According to r²SCAN+rVV10, trigonal CaAl₂SbSe₄ in P3̄m1 has a ΔE_f of -1.13 eV atom⁻¹.
According to r²SCAN, tetragonal LuMnPO in P4/nmm has a ΔE_f of -2.14 eV atom⁻¹.